Task: estimate the PBEsol result for H diffusion along the Cu(111)/Ta-terminated WC-type TaN(0001) coincidence interface (4:3 heterointerface supercell, azimuthal angle 30°, misfit strain of -0.6% and -0.6% accommodated in TaN) (remark: the same calculation in r2SCAN missed its lab check; an idealized interface).
Answer: E<sub>m</sub> of interstitial H along [-101] 0.47 eV and E<sub>m</sub> of interstitial H along [1-21] 0.47 eV

Q: What does r2SCAN give for H diffusing along a symmetric Σ5 (210)[001] tilt boundary in BCC niobium (remark: this method missed its lab check)?
A: The E<sub>m</sub> of interstitial H along [001] is 0.19 eV and the E<sub>m</sub> of interstitial H along [1-20] is 0.27 eV.

Task: estimate the r2SCAN+rVV10 result for H diffusion along the coincidence interface of Ir(111) with two sheets of graphene (surface cell ratio 13:16, relative rotation 13.9°, residual graphene strain -0.5% / -0.5%) (remark: the same calculation in r2SCAN missed its lab check; an idealized interface).
Answer: E<sub>m</sub> of interstitial H along [-101] 0.09 eV and E<sub>m</sub> of interstitial H along [1-21] 0.09 eV